Simulation summary

Compound	Functional	Remark	Segregation energy, E$_{seg}$, with respect to the most stable bulk site in Cu (negative for attraction) [eV]
diffusion of Ag along the Σ11 (113)[1-10] symmetric tilt GB in fcc Cu	RPBE	the same calculation in r2SCAN missed its lab check	-0.21